formula; symmetry; theory; volume-normalised absorption cross-section of a small spherical particle in water over 400–700 nm [μm²/μm³]; volume-normalised absorption cross-section of a small spherical particle in water over 700–1350 nm [μm²/μm³]
ZrPtCuSi2; I-4m2; r2SCAN; 13; 6.0
orthorhombic GaEr; Cmcm; r2SCAN; 19; 6.9